{"formula": "WB₂P₄", "sg": "P6₃mc", "xc": "HSE06 with spin-orbit coupling", "difference between the direct and fundamental band gaps (HSE06+SOC) [eV]": 0.32, "Eg(HSE06) − Eg(HSE06+SOC) [eV]": 0.27}